Simulation summary

HSE06 hybrid DFT run on Sc₃Rb₂CuO₆ (No. 12) (remark: doubtful: the cell and its end members may not have kept one structure) finished: energy of mixing ΔE_mix (reference states: ScCuO₂ and ScRbO₂, both in space group R3̄m) = 135.7 meV atom⁻¹